Calculated properties

Q: What does PBEsol give for the band of the umbrella of CH3 bonded to C (one mode per cell) at the reacting site after the step Si-H* + Si(nPr)(OMe)3 → Si-Si(nPr)(OMe)2* + MeOH on Si(100)-(2×1) with the dangling bond of each dimer atom saturated by H (slab model with a cell area of 1.2 nm²) (remark: not checked against measurements; the product may have lower forms; rough, from few k-points)?
A: The infrared intensity per cell, sum of the two in-plane polarizations is 4.3 km/mol.

Q: What does PBEsol give for the band of the bend of OH bonded to Si (the highest in wavenumber of 3 such; one mode per cell) at the reacting site before the step Hf-O-H* + ZrCl4 → Hf-O-ZrCl3* + HCl (earlier: HfCl4 binds at O-H and loses Cl as HCl, then H2O replaces the grafted group's Cl with OH, releasing HCl (three times)) on OH-terminated α-cristobalite SiO₂(101) with 4.9 single Si-OH groups per nm² (slab model with a cell area of 1.6 nm²) (remark: not checked against measurements; rough, from few k-points)?
A: The infrared intensity per cell, sum of the two in-plane polarizations is 46 km/mol.

Task: estimate the PBEsol result for the band of the O-H stretch of hydrogen-bonded OH bonded to two Al and Hf (2 modes per cell) at the reacting site after the step O-H* + HfI4 → O-HfI3* + HI on (0001)-oriented α-Al₂O₃ with a hydroxylated surface (15.3 bridging OH sites/nm²) (slab model with a cell area of 1.4 nm²) (remark: not checked against measurements; the product may have lower forms; rough, from few k-points).
Answer: infrared intensity per cell, sum of the two in-plane polarizations 2000 km/mol

Q: What does PBEsol give for the band of the O-H stretch of hydrogen-bonded OH bonded to two Hf (the higher in wavenumber of 2 such; one mode per cell) at the reacting site after the step O-H* + WF6 → O-WF5* + HF on hydroxylated (-111)-oriented monoclinic HfO₂ surface with 2.3 × 10¹⁴ terminal and 2.3 × 10¹⁴ bridging OH per cm² (slab model with a cell area of 1.3 nm²) (remark: not checked against measurements; the product may have lower forms)?
A: The IIR per cell (E ⊥ surface) is 97 km/mol.

Task: estimate the PBEsol result for the band of the antisymmetric N-C stretch of CH3 bonded to N (mixed with the skeletal bend at Hf bonded to three N and Si; rock of CH3 bonded to N; 3 modes per cell) at the reacting site after the step Si-H* + Hf(NMe2)4 → Si-Hf(NMe2)3* + HNMe2 on Si₀.₅Ge₀.₅(100)-(2×1) at 1 ML H coverage (one H on each dimer atom) (slab model with a cell area of 1.2 nm²) (remark: not checked against measurements; one random arrangement of the alloy; the product may have lower forms; rough, from few k-points).
Answer: infrared intensity per cell, sum of the two in-plane polarizations 100 km/mol

Q: What does PBEsol give for the band of the bend of NH bonded to two Si (2 modes per cell) at the reacting site after the step N-H* + SiH3(NiPr2) → N-SiH3* + HNiPr2 on β-Si3N4(0001) with 6.0 NH2 and 6.0 NH per nm² (1.5 nm² cell) (remark: not checked against measurements; the product may have lower forms)?
A: The IIR per cell (E ⊥ surface) is 90 km/mol.

Task: estimate the PBEsol result for the band of the antisymmetric Hf-Cl stretch of Cl bonded to Hf (2 modes per cell) at the reacting site after the step C-H* + HfCl4 → C-HfCl3* + HCl on diamond (111) face with all top-layer carbon atoms singly terminated by hydrogen (slab model with a cell area of 0.9 nm²) (remark: not checked against measurements; the product may have lower forms; rough, from few k-points).
Answer: infrared intensity per cell, sum of the two in-plane polarizations 200 km/mol

Q: What does PBEsol give for the band of the N-C stretch of CH3 bonded to N (mixed with the skeletal bend at Hf bonded to Ge and three N; N-C stretch of CH2 bonded to C and N; the higher in wavenumber of 2 such; one mode per cell) at the reacting site after the step Ge-H* + Hf(NEtMe)4 → Ge-Hf(NEtMe)3* + HNEtMe on Ge(100)-(2×1) with the dangling bond of each dimer atom saturated by H (slab model with a cell area of 1.3 nm²) (remark: not checked against measurements; the product may have lower forms; rough, from few k-points)?
A: The infrared intensity per cell, sum of the two in-plane polarizations is 20 km/mol.

Q: What does rev-vdW-DF2 give for the band of the rock of CH3 bonded to O (mixed with the up-and-down vibration of H bonded to three Ru; 2 modes per cell) at the reacting site before the step OMe* + H* → MeOH (earlier: MeOH dissociates at a bond to H) on clean Ru(0001) (slab model with a cell area of 1.0 nm²) (remark: not checked against measurements)?
A: The IIR per cell (E ⊥ surface) is 0.0 km/mol.

Q: What does rev-vdW-DF2 give for the band of the symmetric N-H stretch of weakly hydrogen-bonded NH2 bonded to Al (6 modes per cell) on (NH₂ + H)/AlN(10-10) at full coverage (one NH₂ atop each surface Al, one H atop each surface N) (slab model with a cell area of 0.9 nm²) (remark: not checked against measurements)?
A: The IIR per cell (E ⊥ surface) is 1.1 km/mol.